Calculated properties

1. BaTiO₃(11-20) [R3m]/RbF(100) [Fm-3m]: r²SCAN+rVV10 with HSE06 band edges barrier height for holes going from BaTiO₃ to RbF 3.21 eV, barrier height for electrons going from RbF to BaTiO₃ -0.87 eV
2. Cr₅B₃(101) [I4/mcm] covered by Pt(100) [Fm-3m]: r²SCAN+rVV10 separation work 5.72 J/m^2, shortest film–substrate distance 2.03 Å, junction contact potential 1.30 eV